[optB88-vdW//rev-vdW-DF2] SiCH₃ adsorbate on Cu(111) (remark: the same calculation in rev-vdW-DF2 missed its lab check): energy of formation from CH₄(g), SiH₄(g) and H₂(g) = 0.13 eV
[HSE06 (relaxed in HSE06)] Cl_O in amorphous In-Ga-Zn-O (In:Ga:Zn = 1:4:1), EF = EC, μ = ½E(Cl₂) and ½E(O₂), site with original d(O–Ga) = 1.91 Å, d(O–Zn) = 1.92 Å, d(O–In) = 2.44 Å (remark: a learned potential made the glass; not checked against measurements; one site in one model): defect formation energy E^f[X^q] for q = +1 = 1.38 eV